## rhombohedral In2Al3As3P2 [R3m, no. 160]
PBEsol results
volume: 24 Å³ per atom

## rhombohedral CsHS [R3m, no. 160]
HSE06 results
volume: 32 Å³ per atom

## tetragonal NaGaSe2 [I-42d, no. 122]
r²SCAN results
volume: 26 Å³ per atom

## monoclinic In3Ga3Sb2P4 [Cm, no. 8]
HSE12 results
volume: 25 Å³ per atom